Calculated properties

CdAlAsSe in R3m; r2SCAN with spin–orbit coupling; Δ_SO: 0.32 eV; spin-splitting energy ΔE (VB): 0.00 meV; spin splitting of the conduction band: 0.00 meV; SOC-induced spin-splitting parameter α (conduction band): 0.06 eV Å
InAl2As3 in Cc, No. 9; r2SCAN with spin–orbit coupling; Δ_SO: 0.31 eV; spin-splitting energy ΔE (VB): 0.00 meV; spin-splitting parameter α of the valence band: 0.06 eV Å; spin splitting of the conduction band: 0.00 meV